Calculations on orthorhombic Sc1 Si2 Y3 (#71) with r2SCAN yield a free-carrier plasma frequency of 2.38 eV, a Fermi-surface rms average of vF of 3.05 ×10⁵ m/s, a bulk resistivity × electron mean free path of 27.6 ×10⁻¹⁶ Ω m², a lowest plasma frequency ωp of 1.68 eV, a plasma frequency along the direction where it is highest of 2.72 eV and a resistivity scaling figure of merit ρλ for the best axis of 21.8 ×10⁻¹⁶ Ω m². With r2SCAN, we obtain for hexagonal B1 P2 Zr6 (#189) a free-carrier plasma frequency of 2.39 eV, a Fermi-surface rms average of vF of 4.41 ×10⁵ m/s, a bulk resistivity × electron mean free path of 39.2 ×10⁻¹⁶ Ω m², a lowest plasma frequency ωp of 1.42 eV, a plasma frequency along the direction where it is highest of 3.62 eV and a resistivity scaling figure of merit ρλ for the best axis of 17.6 ×10⁻¹⁶ Ω m². With r2SCAN, we obtain for Ba2AuGa5 (Cmcm) a free-carrier plasma frequency of 2.67 eV, a Fermi-surface rms average of vF of 4.08 ×10⁵ m/s, a bulk resistivity × electron mean free path of 30.9 ×10⁻¹⁶ Ω m², a lowest plasma frequency ωp of 1.92 eV, a plasma frequency along the direction where it is highest of 2.98 eV and a resistivity scaling figure of merit ρλ for the best axis of 24.9 ×10⁻¹⁶ Ω m². Calculations on trigonal Pt2 Sr1 Y1 Zn2 (#164) with r2SCAN yield a free-carrier plasma frequency of 4.66 eV, a Fermi-surface rms average of vF of 5.03 ×10⁵ m/s, a bulk resistivity × electron mean free path of 13.2 ×10⁻¹⁶ Ω m², a lowest plasma frequency ωp of 3.07 eV, a plasma frequency along the direction where it is highest of 5.28 eV and a resistivity scaling figure of merit ρλ for the best axis of 11.0 ×10⁻¹⁶ Ω m².